Computed values

Compound & Symmetry & Case & Functional & Remark & Result \\
\hline
cubic BP & - & Zr-on-B substitution (Zr_B) & DD-RSH-CAM & unreliable, as a larger cell changes the relaxation energy greatly; this method missed its lab check on levels & average phonon energy for hole capture in charge state 0 24 meV \\
zinc-blende InP & F-43m & Rh on In's site & DD-RSH-CAM & a charge may not be stable; unreliable, as a larger cell changes the relaxation energy greatly & mean energy of the phonons coupled to electron capture by a center of charge +1 23 meV \\
zinc-blende GeSi & F-43m & Au on Si's site & HSE06 & unreliable, as a larger cell changes the relaxation energy greatly & average phonon energy for hole capture in charge state -1 30 meV \\
GeSi₃ & P4̄m2 & Ta-on-Si substitution (Ta_Si), an ordered alloy, on the 2g site with 2 Si + 2 Ge neighbours at a mean 2.38 Å & DD-RSH-CAM & a charge may not be stable; unreliable, as a larger cell changes the relaxation energy greatly; this method missed its lab check on levels & average phonon energy for hole capture in charge state 0 15 meV \\
ZB GaAs & - & Pt in an interstitial position (Ptᵢ) & DD-RSH-CAM & a lower state may be missing; unreliable, as a larger cell changes the relaxation energy greatly; this method missed its lab check on levels & mean energy of the phonons coupled to electron capture by a center of charge +1 22 meV \\
cubic BAs & F4̄3m & P-on-B substitution (P_B) & DD-RSH-CAM & unreliable, as a larger cell changes the relaxation energy greatly & average phonon energy for hole capture in charge state +1 44 meV \\
Si-I & - & substitutional Y dopant (Y_Si) & r²SCAN with HSE06 band edges & not converged with the cell's size; a charge may not be stable; unreliable, as a larger cell changes the relaxation energy greatly; this method missed its lab check on levels & average phonon energy for hole capture in charge state -1 25 meV \\
wurtzite CdSe & P63mc & W on Cd's site & DD-RSH-CAM & unreliable, as a larger cell changes the relaxation energy greatly & average phonon energy for hole capture in charge state +1 22 meV \\
rhombohedral MoS₂ & - & Cl-on-S substitution (Cl_S), on the 3a site with 3 Mo neighbours at a mean 2.40 Å & r²SCAN+rVV10 with HSE06 band edges & unreliable, as a larger cell changes the relaxation energy greatly; this method missed its lab check on levels & average phonon energy for hole capture in charge state 0 31 meV \\
alpha-Ge & - & substitutional Cr dopant (Cr_Ge) & HSE06 & an unsure finite-size correction; unreliable, as a larger cell changes the relaxation energy greatly; this method missed its lab check on levels & mean energy of the phonons coupled to electron capture by a center of charge 0 20 meV \\